DFT results

At the hybrid DFT (HSE06) level, V₂Mn (I4/mmm) (remark: doubtful: it includes the strain energy of another functional's geometry) shows a formation energy per atom of 0.24 eV/atom.

According to hybrid DFT (HSE06), In₈O₈Te₃S (P4/mmm) (remark: doubtful: it includes the strain energy of another functional's geometry) has a formation energy per atom of -0.92 eV/atom.

At the PET-OMAD-S (machine-learned potential) level, Cs₂LiYI₆ (Fm3̄m) shows a formation energy per atom of -1.60 eV/atom.

According to OFR2, Mg₆GaAl (P4/mmm) has a formation energy per atom of -0.03 eV/atom.